Simulation summary

PBEsol predicts that Zn-for-Cu substitution at the (112)[1$\bar{1}$0] symmetric tilt grain boundary in the θ phase CuAl$_{2}$ (areal solute density 1/0.83 nm⁻²) (remark: not checked against measurements) has a segregation energy from a substitutional site in bulk CuAl2 (negative if bound) (most stable site) of -0.13 eV. r2SCAN predicts that Si substituting for Al at the coincidence interface of Al-terminated θ-CuAl2(001) with Ta-terminated WC-type TaN(0001) (substituting on the most compressed Al site, one solute atom per 1.08 nm², matched at 3:15 surface cells, rotated by 15°, TaN strained by 0.1% and -3.7%) (remark: not checked against measurements; an idealized interface, with no sites tried inside the TaN) has a segregation energy from a substitutional site in bulk CuAl2 (negative if bound) of -0.09 eV.